crystal, symmetry, theory, result
VWAl, No. 63, DFT (r2SCAN), mean atomic volume 15 Å³ per atom
CdAl2Se4, P-42m, DFT (PBEsol), ΔHf -0.8 eV/atom